Computed values

[HISS + transition-state theory with a kT/h prefactor] O vacancy near the SiO₂ interface on the polar faces of 4H-SiC (model 3), 0.6 Å into the amorphous SiO2 from interface 1, the Si face, (0001), of 4H-SiC against SiO2, total charge 0, reaction: Si-Si + H2 → Si-H + H-Si (remark: one path at one site in one model; not checked against measurements): log10 of the zero-point-corrected forward rate per second (at 125 °C) = -23.1, log10 of the zero-point-corrected forward rate per second (at 400 °C) = -8.2, log10 of the zero-point-corrected reverse rate per second (at 125 °C) = -5.0, log10 of the zero-point-corrected reverse rate per second (at 400 °C) = 2.5
[RPBE + transition-state theory with a kT/h prefactor] O vacancy near the interface of a SiO₂ layer on the polar faces of GaN, 1.2 Å into the amorphous SiO2 from interface 1, the Ga face, (0001), of GaN against SiO2, total charge 0, reaction: the O vacancy + H2 → 2 H on its cations (remark: one path at one site in one model; more than one step, with one saddle converged; not checked against measurements): log10 of the zero-point-corrected forward rate per second (at 125 °C) = -10.4, log10 of the zero-point-corrected forward rate per second (at 400 °C) = -0.6, log10 of the zero-point-corrected reverse rate per second (at 125 °C) = -14.0, log10 of the zero-point-corrected reverse rate per second (at 400 °C) = -2.8
[HISS + transition-state theory with a kT/h prefactor] near-interface O dangling bond backed by a single Si, SiO₂ on Si₀.₇₅Ge₀.₂₅(110) strained to Si, 5.7 Å into the amorphous SiO2 from interface 1, total charge 0, reaction: O-H + H′2 → O-H′ + HH′ (remark: one path at one site in one model; the same calculation in HSE06 missed its lab check): log10 of the zero-point-corrected forward rate per second (at 125 °C) = -24.5, log10 of the zero-point-corrected forward rate per second (at 400 °C) = -9.0, log10 of the zero-point-corrected reverse rate per second (at 125 °C) = -24.5, log10 of the zero-point-corrected reverse rate per second (at 400 °C) = -9.0
[RPBE + transition-state theory with a kT/h prefactor] a Ge dangling bond (backed by three O) near the interface of nitrided GeO2 on Ge(001), 5.1 Å into the amorphous GeO2 from interface 1, total charge 0, reaction: Ge• + HCl → Ge-Cl + H (remark: one path at one site in one model; the released atom ends up bonded, not free; not checked against measurements): log10 of the zero-point-corrected forward rate per second (at 125 °C) = 2.4, log10 of the zero-point-corrected forward rate per second (at 400 °C) = 6.9, log10 of the zero-point-corrected reverse rate per second (at 125 °C) = 1.0, log10 of the zero-point-corrected reverse rate per second (at 400 °C) = 6.1